[rev-vdW-DF2] reaction Ru(Me-amd)* + O* → Ru(CH3NC(CH3)NCH2)* + OH* on Ru(0001), Me-amd: N,N'-dimethylacetamidinate (remark: this method missed its lab check; the barrier may be too low, as DFT didn't follow the whole path): ETS − EIS, with the reactants adsorbed separately as the initial state = 1.67 eV